First-principles data

Task: estimate the r2SCAN+rVV10 with HSE06 band edges result for BaF₂(110) on top of LaYO₃(100), coincidence cell 2.
Answer: valence band discontinuity ΔE_v (positive if higher in BaF₂) -4.31 eV and conduction band discontinuity ΔE_c (positive if higher in BaF₂) -1.84 eV

Q: What does r2SCAN+rVV10 with HSE06 band edges give for AgBr(110) on top of BaNb₂O₆(021), coincidence cell 3?
A: The valence band discontinuity ΔE_v (positive if higher in AgBr) is 1.99 eV and the conduction band discontinuity ΔE_c (positive if higher in AgBr) is -0.410 eV.

Task: estimate the r2SCAN+rVV10 with HSE06 band edges result for NaF(100) on top of hexagonal BN(0001), coincidence cell 2.
Answer: valence band discontinuity ΔE_v (positive if higher in NaF) -1.97 eV and conduction band discontinuity ΔE_c (positive if higher in NaF) 1.35 eV

Task: estimate the r2SCAN+rVV10 with HSE06 band edges result for Gd₂O₃(110) on top of Y₂O₃(110) (remark: 4f levels left out).
Answer: valence band discontinuity ΔE_v (positive if higher in Gd₂O₃) 0.192 eV and conduction band discontinuity ΔE_c (positive if higher in Gd₂O₃) -0.0948 eV

Task: estimate the r2SCAN+rVV10 with HSE06 band edges result for NaBr(100) on top of tetragonal BaTiO₃(100).
Answer: valence band discontinuity ΔE_v (positive if higher in NaBr) 1.02 eV and conduction band discontinuity ΔE_c (positive if higher in NaBr) 3.08 eV

Q: What does r2SCAN+rVV10 with HSE06 band edges give for BiTaO₄(010) on top of Ca₂SnO₄(010)?
A: The valence band discontinuity ΔE_v (positive if higher in BiTaO₄) is 0.254 eV and the conduction band discontinuity ΔE_c (positive if higher in BiTaO₄) is -0.00712 eV.

Q: What does r2SCAN+rVV10 with HSE06 band edges give for tetragonal HfO₂(100) on top of CuAlS₂(110)?
A: The valence band discontinuity ΔE_v (positive if higher in HfO₂) is -3.18 eV and the conduction band discontinuity ΔE_c (positive if higher in HfO₂) is -0.00975 eV.

Task: estimate the r2SCAN+rVV10 with HSE06 band edges result for Pm-3m SrTiO3(100) on P-3m1 La2O2S(01-11).
Answer: valence band discontinuity ΔE_v (positive if higher in SrTiO₃) -0.710 eV and conduction band discontinuity ΔE_c (positive if higher in SrTiO₃) -1.46 eV